formula & system & theory & remark & nearest-neighbour Ni–F distance, charge state -1 [Å] & Ni dopant offset from the lattice site at q = -1 [Å] & nearest-neighbour Ni–F distance, charge state -2 [Å] & Ni dopant offset from the lattice site at q = -2 [Å] & nearest-neighbour Ni–F distance, charge state -3 [Å] & Ni dopant offset from the lattice site at q = -3 [Å] \\
\hline
β-F$_{3}$Y & nickel incorporated on the yttrium sublattice & DD-RSH-CAM & this charge state isn't settled & 1.96 & 0.51 & 2.07 & 0.78 & 1.91 & 1.41 \\